Calculated properties

Cl$_\text{Te}$ in rhombohedral GeTe was studied in r2SCAN+rVV10, where its r$_{min}$(Cl–Ge), charge state q = +1 equals 2.57 Å and its off-center displacement of Cl (charge state +1) equals 0.36 Å. Cl on S's site in Ge4Se3S (P-1) (an ordered alloy) was studied in DD-RSH-CAM, where its r$_{min}$(Cl–Ge), charge state q = +1 equals 2.51 Å and its off-center displacement of Cl (charge state +1) equals 0.16 Å. Within DD-RSH-CAM, Cl$_\text{i}$ in cristobalite-like GeSe$_{2}$ (I-42d, tetragonal) is found to have a r$_{min}$(Cl–Ge), charge state q = +1 of 2.21 Å and a r$_{min}$(Cl–Ge), charge state q = -1 of 2.32 Å. Within HSE06, Cl$_\text{O}$ in alpha-quartz GeO$_{2}$ (P3$_{1}$21, trigonal) is found to have a r$_{min}$(Cl–Ge), charge state q = +1 of 2.10 Å, an off-center displacement of Cl (charge state +1) of 0.36 Å, a r$_{min}$(Cl–Ge), charge state q = -1 of 2.33 Å and an off-center displacement of Cl (charge state -1) of 1.53 Å.